The reaction O-SiMe2(NMe2)* + H2O → O-SiMe2(OH)* + HNMe2 (co-reactant's ligand exchange; following O-H* + SiMe2(NMe2)2 → O-SiMe2(NMe2)* + HNMe2; the grafted Si is bonded to one O of the surface) on amorphous SiO2 surface with an OH density of 4.1 nm⁻² (lateral cell area of 1.45 nm²) was studied in HSE06-D3(BJ)//r2SCAN+rVV10 (remark: r2SCAN+rVV10 missed its lab check on barriers; a higher saddle may lie on the way; one patch of a glass that a learned potential made; the saddle covers only a later part of the step; the saddle covers only part of the step), where its reverse reaction barrier, largest minimum-to-saddle-point rise equals 0.97 eV. Within HISS, V_O near the interface of m-HfO2 (001) over amorphous SiO2 (0.5 Å into the monoclinic HfO2 from interface 2, total charge +2, reaction: H in the O vacancy + H on a nearby anion → the vacancy + H2) (remark: one path at one site in one model; an end point may not be fully relaxed; more than one step, with one saddle converged; not checked against measurements) is found to have an energy of the transition state relative to the final state of 0.83 eV. Within HSE06-D3(BJ)//r2SCAN+rVV10, the etch step (*Si)SiCl3 + H2O(g) → *SiH + SiCl3(OH)(g) (H2O breaking the last Si-Si back bond; once the site has reacted with 2 Cl2) on silicon (100) surface in the 2×1 reconstruction with one chlorine atom at each end of every dimer (1.18 nm² slab model) (remark: r2SCAN+rVV10 missed its lab check on barriers; includes the strain of a crowded layer; may include the relief of strain in an etched pit; the saddle covers only part of the step; the saddle may be that of another motion) is found to have a backward barrier from the surface-bound products of 3.79 eV. Within RPBE//r2SCAN+rVV10, the reaction O-H* + SiMe3(NMe2) → O-SiMe3* + HNMe2 (first ligand exchange) on hydroxylated anatase TiO2(001), with 4.7 terminal OH per nm² (1.28 nm² cell) (remark: r2SCAN+rVV10 missed its lab check on barriers; a barrierless path may exist; a higher saddle may lie on the way; a lower path may exist; the saddle covers only a later part of the step; the saddle covers only part of the step) is found to have a backward barrier from the adsorbed products of 1.50 eV. Within HISS, dangling bond on a germanium atom with two Ge and one O nearest neighbors, in the vicinity of the HfO2/Ge(001) interface (0.4 Å into the Ge from interface 2, the lower (001) face of Ge against HfO2, total charge 0, reaction: among the atoms of Ge-H + HF, a step that breaks Ge-H, O-Hf, Hf-O, O-H and Hf-F and forms Ge-F, Hf-O and H-H) (remark: one path at one site in one model; a more direct path may be much lower; an end point may not be fully relaxed; may include a change elsewhere in the stack; more than one step, with one saddle converged; not checked against measurements) is found to have an energy of the transition state relative to the final state of 0.33 eV. Within DFT (r2SCAN), a regular Si-O bond near the interface of SiO2 on 4H-SiC(11-20) (0.2 Å into the 4H-SiC from interface 1, total charge 0, reaction: Si-O + H2O → Si-OH + H-O) (remark: one path at one site in one model; may include a change elsewhere in the stack; the products have a lower arrangement; not checked against measurements) is found to have an energy of the transition state relative to the final state of 1.45 eV and a reaction energy of 2.02 eV. a near-interface Si dangling bond with two O and one Si back-bonds at SiO2 on Si(001) (model 2) (0.9 Å into the amorphous SiO2 from interface 1, total charge 0, reaction: Si-H → bare Si + H in a nearby bond) was studied in HISS (remark: one path at one site in one model; the climb out of an intermediate well exceeds this barrier; more than one step, with one saddle converged; the same calculation in HSE06 missed its lab check), where its energy of the transition state relative to the final state equals 0.46 eV. The reaction O-H* + MoO2Cl2 → O-MoO2Cl* + HCl (first ligand exchange) on hydroxylated hexagonal La2O3(0001), with 10.0 OH per nm² (1.20 nm² cell) was studied in ωB97M-V//r2SCAN+rVV10 (remark: r2SCAN+rVV10 missed its lab check on barriers; a higher saddle may lie on the way; a lower path may exist; the saddle covers only a later part of the step; the saddle covers only part of the step; the saddle may be that of another motion), where its backward barrier from an intermediate equals 0.09 eV.